PBEsol gives an ultrathin sheet of HfZrS₄ (+2.4% uniaxial strain along the shortest lattice vector) a transverse in-plane strain ε_trans of -0.462 %.

rigid-ion Morse (force field) predicts that α-PbO2-type titanium(IV) oxide (remark: without LO-TO splitting) has a highest-frequency Γ mode without LO–TO splitting of 853 cm^-1. When TiO2 (rutile, P42/mnm) is measured, the highest zone-centre phonon is 826 cm⁻¹ (single crystal, B2g mode).

LDA gives B1 caesium hydride a mean clamped-ion dielectric constant of 3.394, an orientationally averaged refractive index in the long-wavelength limit of 1.842 and an extraordinary minus ordinary refractive index of 0.000. In the lab, it shows a refractive index of 1.28 (at 589 nm).

PBEsol predicts that Ni₂In₃ in P3̄m1, No. 164 (at 3 gigapascals) has a DOS within ~0.2 eV of EF of 0.317 states/eV per atom, an intraband plasma frequency ωp (isotropic average) of 5.273 eV, a Drude plasma frequency for light polarized in the basal plane of 5.643 eV, a bare c-axis plasma frequency ωp,c of 4.442 eV, a ⟨ρλ⟩ (orientational average) of 13.78 10⁻¹⁶ Ω m² and a ρ0λ within the basal plane of 12.28 10⁻¹⁶ Ω m².

PBE gives CoAu₂Cu₃ in P2/m, No. 10 (-0.5% isotropic strain within the (001) plane) a calculated band gap of 0.00 eV.

PET-OMat-S (machine-learned potential) predicts that Li2BiSbS6 in R-3 has a wavenumber of the lowest-lying optical phonon at the Brillouin zone centre (negative if imaginary) of 42.88 cm^-1.

PBEsol predicts that monoclinic copper germanium sulphide in Cc, No. 9 has a volume per atom of 18.1 A^3/atom.

LDA gives SnGeGaSb₃Te₈ in Pm, No. 6 ([010] axis strained uniaxially by +1.2%) a DOS within ~0.4 eV of EF of 0.402 states/eV per atom and a uniaxial stress (tension positive) of 0.571 GPa.

PBE predicts that Ga₄Al₃P₇ in R3m, No. 160 ((0001) biaxial strain, ε∥ = +2%, ε⊥ = 0) has a strain energy per atom of 9.615 meV per atom and a ⟨σ∥⟩ (tension positive) of 3.689 GPa.

LDA gives Cs4CdPb3Br12 in Im-3m (+2.4% biaxial strain in the (001) plane) a calculated Eg^dir of 2.243 eV.

PBEsol predicts that AlIn2GaSe6 in R3 has a volume per atom of 23.0 A^3/atom.

HSE06 gives AlTaO₄ (aluminum orthotantalate) in P1, No. 1 (remark: doubtful: it includes the strain energy of another functional's geometry) an energy relative to the ordered Cmc21 structure of -150.2 meV per atom.

PBEsol predicts that W3NbGeSi7 in Cm has a volume per atom of 13.8 A^3/atom.

PET-OMat-S (machine-learned potential) gives ZrTa₇Si₈ in Amm2, No. 38 a ΔEf of -0.30 eV atom⁻¹.

PBE+U predicts that K2MgFeF6 in Cmmm has a ΔEf of -3.19 eV atom⁻¹.

optB88-vdW gives WVSeTe3 in P3m1 a magnetization M of 0.16 μB/atom.